With DFT-r2SCAN, we obtain for orthorhombic Cs$_{3}$ZnSn$_{4}$ (space group #59) an electrons per atom (filled shells, Sn 5p) of 3.0 and a band centre from the Fermi level (filled shells, Sn 5p) of -2.49 eV.
Calculations on tetragonal Ti$_{3}$Pd$_{4}$Sb$_{4}$ (space group #121) with DFT-r2SCAN yield an electrons per atom (filled shells, Ti 3d) of 2.8, a band centre from the valence band top (filled shells, Ti 3d) of -1.79 eV, an electrons per atom (filled shells, Pd 4d) of 9.2, a band centre from the valence band top (filled shells, Pd 4d) of -3.93 eV, an electrons per atom (filled shells, Sb 5s) of 1.6 and a band centre from the valence band top (filled shells, Sb 5s) of -9.64 eV.
Calculations on orthorhombic La$_{4}$InBiN (space group #63) with r2SCAN+rVV10 yield an electrons per atom (filled shells, N 2p) of 3.8 and a band centre from the Fermi level (filled shells, N 2p) of -3.34 eV.
With DFT-r2SCAN, we obtain for tetragonal CuMnIO$_{6}$ (space group #102) an electrons per atom (filled shells, Cu 3d) of 9.2, a band centre from the valence band top (filled shells, Cu 3d) of -2.63 eV, an electrons per atom (filled shells, Mn 3d) of 4.9, a band centre from the valence band top (filled shells, Mn 3d) of -3.73 eV, an electrons per atom (filled shells, I 5p) of 1.5 and a band centre from the valence band top (filled shells, I 5p) of -8.24 eV.
Calculations on rhombohedral BiInO$_{3}$ (space group #148) with DFT-r2SCAN yield an electrons per atom (filled shells, Bi 6s) of 1.8, a band centre from the valence band top (filled shells, Bi 6s) of -8.41 eV, an electrons per atom (filled shells, Bi 6p) of 1.3, a band centre from the valence band top (filled shells, Bi 6p) of -3.81 eV, an electrons per atom (filled shells, In 5s) of 0.6 and a band centre from the valence band top (filled shells, In 5s) of -5.21 eV.
With r2SCAN+rVV10, we obtain for monoclinic Tl$_{2}$MgBr$_{8}$ (space group #15) an electrons per atom (filled shells, Tl 6s) of 1.2, a band centre from the valence band top (filled shells, Tl 6s) of -5.92 eV, an electrons per atom (filled shells, Tl 6p) of 1.4, an electrons per atom (filled shells, Br 4p) of 5.4 and a band centre from the valence band top (filled shells, Br 4p) of -1.45 eV.
Calculations on monoclinic GaAlO$_{3}$ (space group #12) with DFT-r2SCAN yield an electrons per atom (filled shells, O 2p) of 5.1 and a band centre from the valence band top (filled shells, O 2p) of -2.75 eV.
With DFT-r2SCAN, we obtain for orthorhombic Hf$_{3}$GeN (space group #63) an electrons per atom (filled shells, N 2p) of 4.1 and a band centre from the Fermi level (filled shells, N 2p) of -5.27 eV.